DFT results

We ran a collision-limit estimate on ωB97M(2)//PBE0-D3(BJ) on the gas-phase reaction Re(CO)5 → Re(CO)4 + CO (remark: not checked against measurements) and found that its upper bound on log10(k∞/s⁻¹) at 200 °C is -5.1, its upper bound on log10(k∞/s⁻¹) at 300 °C is -1.0 and its upper bound on log10(k∞/s⁻¹) at 400 °C is 1.9. We ran a collision-limit estimate on PBE0-D3(BJ) on the gas-phase reaction AuF → Au + F (remark: not checked against measurements) and found that its upper bound on log10(k∞/s⁻¹) at 200 °C is -16.1, its upper bound on log10(k∞/s⁻¹) at 300 °C is -10.7 and its upper bound on log10(k∞/s⁻¹) at 400 °C is -6.8. When the gas-phase reaction SiF3(OMe) → SiF2(OMe) + F is calculated with a collision-limit estimate on r2SCAN-D4//PBE0-D3(BJ) (remark: not checked against measurements), the upper bound on log10(k∞/s⁻¹) at 200 °C is -55.4, the upper bound on log10(k∞/s⁻¹) at 300 °C is -42.6 and the upper bound on log10(k∞/s⁻¹) at 400 °C is -33.6. We ran a collision-limit estimate on r2SCAN-D4//PBE0-D3(BJ) on the gas-phase reaction [Cd(OMe)2]2 → 2 Cd(OMe)2 (remark: not checked against measurements) and found that its upper bound on log10(k∞/s⁻¹) at 200 °C is 2.2, its upper bound on log10(k∞/s⁻¹) at 300 °C is 5.1 and its upper bound on log10(k∞/s⁻¹) at 400 °C is 7.0.